Simulation summary

Ca2HfWO6 (space group No. 14) by r2SCAN+U → mean phonon frequency ⟨ω⟩ for Ca atoms 207 cm-1, mean phonon frequency ⟨ω⟩ for Hf atoms 166 cm-1, mean phonon frequency ⟨ω⟩ for W atoms 180 cm-1, mean phonon frequency ⟨ω⟩ for O atoms 416 cm-1
MgMnTeO6 (space group No. 149) by r2SCAN+U → frequency-pressure slope of the highest phonon mode 4.2 cm-1/GPa, −d ln ω_max/d ln V 0.76, minimum phonon Gruneisen parameter with a low-frequency cutoff of 50 cm-1 -0.34, B 126 GPa
KTbS2 (space group No. 166), at 600 K by r2SCAN+rVV10 → a-axis phonon thermal conductivity κph 2.9 W/mK, κL along b 2.9 W/mK, lattice thermal conductivity along the c axis 1.4 W/mK
Ba3CoRu2O9 (space group No. 63), at 600 K by r2SCAN+U → lattice heat conductivity 1.9 W/mK, phonon thermal conductivity of the isotopically pure crystal 1.9 W/mK, lattice thermal conductivity at a crystallite size of 100 nm 1.6 W/mK, thermal diffusivity α (lattice only) 0.65 mm²/s, isochoric volumetric heat capacity 2.87 MJ/(m³ K), heat-capacity-weighted anharmonic linewidth-to-frequency ratio in percent 4.6
ZrCu2Zn20 (space group No. 227), inner-shell 3d electrons of Zr atoms, reference: zirconium, in space group 194 by r2SCAN → electron binding energy with the Fermi level taken as zero 178.95 eV, core-level binding energy shift 0.15 eV, core-level shift in the initial-state approximation 0.18 eV, screening contribution to the core-level shift -0.03 eV
MgZnSeS (space group No. 156) by r2SCAN → stiffness coefficient c11 92.2 GPa, stiffness coefficient c12 45.9 GPa, stiffness coefficient c13 39.2 GPa, stiffness coefficient c33 114 GPa, stiffness coefficient c44 19.4 GPa, stiffness coefficient c14 -0.2 GPa
zinc tin phosphide (space group No. 115) by r2SCAN → maximum longitudinal piezoelectric stress coefficient 0.01 C/m², largest longitudinal piezoelectric charge coefficient 0.1 pC/N, maximum piezoelectric strain constant in shear 0.4 pC/N, hydrostatic piezoelectric strain coefficient (magnitude) 0.0 pC/N, largest longitudinal piezoelectric voltage constant 1.0 mV m/N, max. thickness-mode k² 0.0 %
CeB4O6(OH)2Cl (space group Cc) by r2SCAN+U and HSE06 → highest LO frequency of the IR-active modes 3652 cm-1